[DFT (r2SCAN)] CeTh2O6 (P-3m1): cerium 5d occupation number per atom = 1.3, DOS-weighted average of E − E_VBM over occupied Ce 5d states = -2.40 eV, cerium 4f occupation number per atom = 0.9, DOS-weighted average of E − E_VBM over occupied Ce 4f states = -0.93 eV, thorium 6d occupation number per atom = 1.3, DOS-weighted average of E − E_VBM over occupied Th 6d states = -2.56 eV
[r²SCAN+rVV10] rhombohedral AgAu₃S₂ (R3̄m): silver 4d occupation number per atom = 9.8, DOS-weighted average of E − E_VBM over occupied Ag 4d states = -3.38 eV, gold 5d occupation number per atom = 9.6, DOS-weighted average of E − E_VBM over occupied Au 5d states = -3.10 eV, sulfur 3p occupation number per atom = 4.7, DOS-weighted average of E − E_VBM over occupied S 3p states = -3.85 eV
[r²SCAN+rVV10] C24H10F10Hg (P-1): mercury 5d occupation number per atom = 9.8, DOS-weighted average of E − E_VBM over occupied Hg 5d states = -6.12 eV, carbon 2p occupation number per atom = 2.7, DOS-weighted average of E − E_VBM over occupied C 2p states = -4.91 eV, hydrogen 1s occupation number per atom = 0.7, DOS-weighted average of E − E_VBM over occupied H 1s states = -5.47 eV
[DFT (r2SCAN)] orthorhombic Ba₃Pt₂Sn₇ (Cmmm): tin 5p occupation number per atom = 2.9, mean energy of the filled tin 5p states measured from the Fermi level = -2.44 eV
[DFT (r2SCAN)] orthorhombic ZnCrSnS₄ (Imma): tin 5p occupation number per atom = 1.9, sulfur 3p occupation number per atom = 4.8, mean energy of the filled sulfur 3p states measured from the Fermi level = -4.41 eV
[DFT (r2SCAN)] tetragonal Hf₂TiPtN (P4/mmm): nitrogen 2p occupation number per atom = 4.1, mean energy of the filled nitrogen 2p states measured from the Fermi level = -5.70 eV
[r²SCAN+U] trigonal TlFeOsO₆ (P312): osmium 5d occupation number per atom = 5.0, mean energy of the filled osmium 5d states measured from the Fermi level = -5.38 eV, oxygen 2p occupation number per atom = 4.9, mean energy of the filled oxygen 2p states measured from the Fermi level = -4.04 eV
[DFT (r2SCAN)] tetragonal LaCm₄N₅ (I4): lanthanum 5d occupation number per atom = 1.4, mean energy of the filled lanthanum 5d states measured from the Fermi level = -2.63 eV, lanthanum 4f occupation number per atom = 0.2, mean energy of the filled lanthanum 4f states measured from the Fermi level = -2.10 eV, number of electrons in occupied 6d states per curium atom = 1.5, centroid of the occupied Cm 6d PDOS (EF = 0) = -2.63 eV
[DFT (r2SCAN)] Hf4CoC2 (Cmcm): hafnium 5d occupation number per atom = 2.9, mean energy of the filled hafnium 5d states measured from the Fermi level = -2.45 eV, cobalt 3d occupation number per atom = 7.8, mean energy of the filled cobalt 3d states measured from the Fermi level = -1.89 eV, carbon 2p occupation number per atom = 3.4, mean energy of the filled carbon 2p states measured from the Fermi level = -3.05 eV
[DFT (r2SCAN)] tetragonal MgHf₂FeIr₂Al₂ (P4̄m2): aluminum 3p occupation number per atom = 2.6, mean energy of the filled aluminum 3p states measured from the Fermi level = -3.42 eV
[DFT (r2SCAN)] Na4U3TiN8 (C2): uranium 6d occupation number per atom = 1.8, DOS-weighted average of E − E_VBM over occupied U 6d states = -3.83 eV, uranium 5f occupation number per atom = 2.6, DOS-weighted average of E − E_VBM over occupied U 5f states = -1.91 eV, titanium 3d occupation number per atom = 2.1, DOS-weighted average of E − E_VBM over occupied Ti 3d states = -3.24 eV
[DFT (r2SCAN)] orthorhombic Y₂TeO₆ (P2₁2₁2₁): oxygen 2p occupation number per atom = 5.0, DOS-weighted average of E − E_VBM over occupied O 2p states = -1.86 eV
[DFT (r2SCAN)] monoclinic Ca₂PtZn₂ (C2/c): platinum 5d occupation number per atom = 9.4, mean energy of the filled platinum 5d states measured from the Fermi level = -3.15 eV, zinc 3d occupation number per atom = 10, mean energy of the filled zinc 3d states measured from the Fermi level = -7.45 eV
[DFT (r2SCAN)] hexagonal La₂RhAl₃ (P6₃/mmc): lanthanum 5d occupation number per atom = 2.3, mean energy of the filled lanthanum 5d states measured from the Fermi level = -2.24 eV, lanthanum 4f occupation number per atom = 0.2, mean energy of the filled lanthanum 4f states measured from the Fermi level = -1.40 eV, rhodium 4d occupation number per atom = 8.4, mean energy of the filled rhodium 4d states measured from the Fermi level = -2.46 eV
[DFT (r2SCAN)] monoclinic IrV₂Te₆ (C2/m): tellurium 5p occupation number per atom = 4.2, mean energy of the filled tellurium 5p states measured from the Fermi level = -3.35 eV
[DFT (r2SCAN)] Ti2CuAs3 (P-4m2): titanium 3d occupation number per atom = 2.9, mean energy of the filled titanium 3d states measured from the Fermi level = -2.08 eV, copper 3d occupation number per atom = 9.7, mean energy of the filled copper 3d states measured from the Fermi level = -3.31 eV, arsenic 4s occupation number per atom = 1.7, mean energy of the filled arsenic 4s states measured from the Fermi level = -11.12 eV
[r²SCAN+rVV10] monoclinic RbCrSnTe₃ (P2₁/m): tin 5p occupation number per atom = 2.3, tellurium 5s occupation number per atom = 1.8, DOS-weighted average of E − E_VBM over occupied Te 5s states = -11.33 eV, tellurium 5p occupation number per atom = 4.6, DOS-weighted average of E − E_VBM over occupied Te 5p states = -2.78 eV
[r²SCAN+U] PbCuPdF6 (C2): palladium 4d occupation number per atom = 8.4, DOS-weighted average of E − E_VBM over occupied Pd 4d states = -1.34 eV, fluorine 2p occupation number per atom = 5.6, DOS-weighted average of E − E_VBM over occupied F 2p states = -4.34 eV
[DFT (r2SCAN)] tetragonal Y₂Pt₄Ga₃Si (P4̄m2): gallium 4p occupation number per atom = 2.3, mean energy of the filled gallium 4p states measured from the Fermi level = -3.71 eV, silicon 3p occupation number per atom = 2.8, mean energy of the filled silicon 3p states measured from the Fermi level = -4.09 eV
[r²SCAN+U] triclinic LiBaNpF₈ (P1): barium 5p occupation number per atom = 5.9, DOS-weighted average of E − E_VBM over occupied Ba 5p states = -9.38 eV, neptunium 6d occupation number per atom = 1.3, DOS-weighted average of E − E_VBM over occupied Np 6d states = -3.70 eV, neptunium 5f occupation number per atom = 3.3, DOS-weighted average of E − E_VBM over occupied Np 5f states = -1.53 eV
[r²SCAN+rVV10] monoclinic K₄Au₂IBr (P2/m): potassium 3p occupation number per atom = 6.0, DOS-weighted average of E − E_VBM over occupied K 3p states = -12.64 eV, gold 5d occupation number per atom = 9.9, DOS-weighted average of E − E_VBM over occupied Au 5d states = -1.21 eV, iodine 5p occupation number per atom = 5.7, DOS-weighted average of E − E_VBM over occupied I 5p states = -1.19 eV
[DFT (r2SCAN)] tetragonal Ta₅Ga₂Sn (I4/mcm): tantalum 5d occupation number per atom = 4.1, mean energy of the filled tantalum 5d states measured from the Fermi level = -1.97 eV, gallium 4s occupation number per atom = 1.0, mean energy of the filled gallium 4s states measured from the Fermi level = -7.25 eV, gallium 4p occupation number per atom = 2.4, mean energy of the filled gallium 4p states measured from the Fermi level = -3.15 eV
[r²SCAN+rVV10] rhombohedral La₇ZnCl₁₂ (R3̄): lanthanum 5d occupation number per atom = 1.9, DOS-weighted average of E − E_VBM over occupied La 5d states = -2.91 eV, lanthanum 4f occupation number per atom = 0.2, DOS-weighted average of E − E_VBM over occupied La 4f states = -2.84 eV, zinc 3d occupation number per atom = 9.9, DOS-weighted average of E − E_VBM over occupied Zn 3d states = -6.73 eV
[DFT (r2SCAN)] cubic MnCo₂ (Fd3̄m): manganese 3d occupation number per atom = 5.7, mean energy of the filled manganese 3d states measured from the Fermi level = -2.58 eV, cobalt 3d occupation number per atom = 7.8, mean energy of the filled cobalt 3d states measured from the Fermi level = -2.97 eV
[DFT (r2SCAN)] tetragonal SmMnSbO (P4/nmm): antimony 5p occupation number per atom = 4.2, DOS-weighted average of E − E_VBM over occupied Sb 5p states = -2.58 eV, oxygen 2p occupation number per atom = 4.9, DOS-weighted average of E − E_VBM over occupied O 2p states = -4.41 eV
[DFT (r2SCAN)] orthorhombic strontium monosilicide (SrSi) (Pnma): silicon 3p occupation number per atom = 3.6, mean energy of the filled silicon 3p states measured from the Fermi level = -2.57 eV
[DFT (r2SCAN)] monoclinic La₂Cu₂Si (C2/m): silicon 3p occupation number per atom = 3.2, mean energy of the filled silicon 3p states measured from the Fermi level = -2.26 eV
[DFT (r2SCAN)] trigonal HfNb₃V₈ (P3m1): hafnium 5d occupation number per atom = 3.1, mean energy of the filled hafnium 5d states measured from the Fermi level = -1.33 eV, niobium 4d occupation number per atom = 4.3, mean energy of the filled niobium 4d states measured from the Fermi level = -1.46 eV, vanadium 3d occupation number per atom = 4.0, mean energy of the filled vanadium 3d states measured from the Fermi level = -1.20 eV
[DFT (r2SCAN)] Sc2Cu2In (P42/mnm): scandium 3d occupation number per atom = 1.9, mean energy of the filled scandium 3d states measured from the Fermi level = -1.80 eV, copper 3d occupation number per atom = 9.7, mean energy of the filled copper 3d states measured from the Fermi level = -3.40 eV, indium 5s occupation number per atom = 1.2, mean energy of the filled indium 5s states measured from the Fermi level = -5.84 eV
[r²SCAN+rVV10] monoclinic Cs₂LaNdSe₄ (P2/m): cesium 5p occupation number per atom = 6.0, DOS-weighted average of E − E_VBM over occupied Cs 5p states = -7.94 eV, lanthanum 5d occupation number per atom = 1.7, lanthanum 4f occupation number per atom = 0.2, DOS-weighted average of E − E_VBM over occupied La 4f states = -0.64 eV, neodymium 5d occupation number per atom = 1.8
[DFT (r2SCAN)] monoclinic Ca₂RhGa (P2₁/m): rhodium 4d occupation number per atom = 8.8, mean energy of the filled rhodium 4d states measured from the Fermi level = -2.15 eV, gallium 4s occupation number per atom = 1.5, mean energy of the filled gallium 4s states measured from the Fermi level = -6.46 eV, gallium 4p occupation number per atom = 2.7, mean energy of the filled gallium 4p states measured from the Fermi level = -2.20 eV
[r²SCAN+rVV10] C13H12N4O4 (P21): nitrogen 2p occupation number per atom = 2.7, DOS-weighted average of E − E_VBM over occupied N 2p states = -5.83 eV